First-principles data

According to B1WC, Au2In2TeSe3 (C2) has a calculated E_g of 1.4 eV.
According to HSE06, thallium hexafluoroarsenate (TlAsF6) (R-3) (biaxial ε_∥ = -1.5%, (11-20) plane) has a calculated E_g (direct) of 6.238 eV.
At the PET-OMAD-S (machine-learned potential) level, NbRu5 (P-62m) shows a compression modulus of 285 GPa.
According to rigid-ion Morse (force field), ordered Mg0.25Zn0.75O (R-3m) has a volume of 9 A^3/atom.
According to GAM, Ni2AuGa (Fm-3m) (remark: doubtful: the cell is unstable against strain in DFT) has a polycrystalline shear modulus in the Voigt-Reuss-Hill approximation of 28.58 GPa, a Young's modulus (Voigt–Reuss–Hill average) of 80.20 GPa, a C11 of 140.3 GPa, a C12 of 136.6 GPa, a C44 of 86.70 GPa and a Poisson's ratio (Hill) of 0.403.
According to SOGGA, Ag2CdSiSe3Te (Cm) (-3% biaxial strain in the (100) plane) has an elastic strain energy of 8.384 meV/atom and a half-trace of the in-plane stress tensor (compression negative) of -1.607 GPa.
According to GW (G₀W₀@r2SCAN), Ir4S3OCl4 (P3m1) has a calculated E_g (direct) of 2.224 eV.
At the r2SCAN level, germanium disulfide (GeS2) (I-42d) (biaxial ε_∥ = +1.2%, (110) plane) (remark: without LO-TO splitting) shows a highest-frequency Γ mode without LO–TO splitting of 401 1/cm.
According to PBEsol, Ge3Si (P-4m2) (at 4 GPa) (remark: without LO-TO splitting) has a highest-frequency Γ mode without LO–TO splitting of 415 1/cm.
According to PBEsol+SOC, Sc4Se3S (Pm-3m) (remark: doubtful: the k-mesh, or the interpolation on it, may be too coarse) has an electronic DOS in a window of about ±0.2 eV centered on the Fermi energy of 0.588 states/eV per atom.
At the PBEsol level, SrPb3S4 (Pm-3m) shows a heat of formation of -1.0 eV per atom.
According to HSE06, ordered Mg0.5Cd0.25Zn0.25Se (Cm) has a crystallographic density D_x of 4.296 g/cm3, an average nearest-neighbor distance of 2.535 Å, a cell parameter a of 15.51 Å, a unit-cell parameter b of 4.201 Å, a c lattice constant of 7.275 Å and a β (conventional cell) of 117.8 °.
According to PET-OMAD-S (machine-learned potential), Ti4TaV3Mn2 (Amm2) (+2% axial strain in the [100] direction) has a volume of 14 A^3/atom.
According to r2SCAN+rVV10, Ra3Sr3S2O4 (P-1) has a calculated E_g (direct) of 2.713 eV.
According to HSE03, NbVO5 (Ama2) has a S-wave velocity of the polycrystalline material of 1.982 km/s and a Θ_D (elastic) of 246.3 K.
At the PBEsol level, Zr2InN (R-3m) shows a lowest zone-center optical phonon frequency (negative if imaginary) of 89.89 1/cm, a phonon-limited basal-plane resistivity at 300 K of 26.89 micro-ohm cm, a c-axis ρ_e-ph at 300 K of 29.23 micro-ohm cm, a λ_ep of 0.374 and an electronic mean free path at T = 300 K of 7.691 nm.